Computed values

W3Rh [Pm-3m] was studied in HSE06, where its density of electronic states g(E) within roughly 0.2 eV on either side of the Fermi level equals 0.803 states/eV per atom and its average Fermi velocity equals 6.578 10⁵ m/s.

GeCu2O4 [Fddd] ((110) in-plane biaxial strain of +2%) was studied in HSE06, where its lowest ω_opt(Γ) (< 0 if imaginary) equals 115.4 cm-1.

ReNi2 [Cmcm] was studied in SevenNet-0 (machine-learned potential) (remark: without LO-TO splitting), where its top zone-centre optical mode equals 233 cm-1.

Within HISS, GaVO4 [I41/a] is found to have a theoretical E_g^dir of 5.497 eV, a Hill-averaged shear modulus G_H of 29.09 GPa, a Young's modulus (Voigt–Reuss–Hill average) of 71.79 GPa, a second-order elastic constant C11 of 185.7 GPa, a second-order elastic constant C12 of 111.9 GPa and a second-order elastic constant C13 of 23.17 GPa.

Na2LiRhH6 [P-3m1] (+0.8% biaxial strain in the (0001) plane) was studied in AM05, where its lowest ω_opt(Γ) (< 0 if imaginary) equals 127.7 cm-1.

Ga3AlPBi3 [Pmm2] (using the Ga3AlPSb3 cell parameters) was studied in r2SCAN, where its density of electronic states g(E) within roughly 0.2 eV on either side of the Fermi level equals 0.025 states/eV per atom.

Within HSE06, GaAl3NAs3 [R3m] is found to have a density of electronic states g(E) within roughly 0.2 eV on either side of the Fermi level of 0.034 states/eV per atom.

Hf3VC4 [I4/mmm] was studied in PBEsol, where its K_0 equals 257 GPa.

Within LDA, Cd3Hg3S4Se2 [P3m1] is found to have a volume of 25.5 A^3/atom.

KNaPb2Br6 [R3] ([1-100] axis strained uniaxially by +2.4%) was studied in r2SCAN, where its lowest ω_opt(Γ) (< 0 if imaginary) equals 39.40 cm-1, its mean high-frequency relative permittivity equals 3.794 and its directionally averaged long-wavelength refractive index equals 1.948.

Within r2SCAN-L, Pt2CuAl [P4/mmm] is found to have a volume of 14.0 A^3/atom.

PdNiAuIn [Pmmm] ((001) in-plane biaxial strain of -1%) was studied in PBEsol, where its density of electronic states g(E) within roughly 0.2 eV on either side of the Fermi level equals 0.274 states/eV per atom, its strain energy E_s equals 2.236 meV atom⁻¹ and its average in-plane stress (tensile positive) equals -2.370 GPa.

Within BLYP, Ga3AlAsP3 [Pmm2] is found to have a theoretical E_g^dir of 1.584 eV.

Ba4N3F [Pm-3m] was studied in r2SCAN-L, where its volume equals 22.3 A^3/atom.

Sn2Pb2SSe2Te [Pmm2] was studied in MS-B86bl, where its theoretical band gap E_g equals 0.00 eV.

Within r2SCAN, Ni2Co3Pd [P-6m2] (-0.5% biaxial strain in the (11-20) plane) is found to have a strain along the (11-20) plane normal of 0.507 %.

Within r2SCAN, Sc3TiIn4 [I4/mmm] is found to have a density ρ of 6.192 g/cc, an average nearest-neighbour interatomic distance of 3.119 Å, a lattice constant a of 6.259 Å, a c of 8.791 Å and an average nearest-neighbor distance at the 12-coordinate Ti site of 3.122 Å.

Within HSE06, zinc-blende AlP [F-43m] (-0.5% biaxial strain in the (110) plane) is found to have a theoretical E_g^dir of 4.289 eV. When unstrained AlP (cubic, F-43m) is measured, the smallest direct gap is 3.6 eV (4.2 K, at Γ point).

Within r2SCAN, VNbCN [I41md] is found to have a formation energy from the elements of -0.87 eV atom⁻¹.

NaScGeBr3Cl3 [P1] was studied in LAK, where its m_h* (harmonic average over directions) equals 1.304 m_e.

Within PBEsol, Ti2W2CN3 [Pmm2] is found to have a ρ(300 K) of 78.0 μΩ cm.

AgLi2LaP2 [P-3m1] ([0001] axis strained uniaxially by -1.5%) was studied in PBEsol+D3(BJ) (remark: doubtful: the gap is so narrow that the bands may be crossed or inverted), where its theoretical band gap E_g equals 0.07 eV.

Ba2TiMnSe6 [P-3m1] (+0.75% biaxial strain in the (0001) plane) was studied in r2SCAN (remark: not the ground state), where its density of electronic states g(E) within roughly 0.2 eV on either side of the Fermi level equals 0.205 states/eV per atom, its spin polarisation in the vicinity of the Fermi level equals 41.32 %, its largest single-site spin moment (m_max) equals 3.287 μB, its strain energy E_s equals 0.796 meV atom⁻¹ and its average in-plane stress (tensile positive) equals 0.683 GPa.

MnAl [Pm-3m] (-1% biaxial strain in the (111) plane) was studied in PBEsol (remark: without LO-TO splitting), where its top zone-centre optical mode equals 362 cm-1.